Calculated properties

* Cu$_{4}$C$_{4}$N$_{4}$SeS$_{3}$ (space group #8): GGA-PBEsol energy of mixing from CuCNS and CuCNSe in the P63mc structure 2.696 meV/atom, hole mass (harmonic mean over directions) 0.664 m_e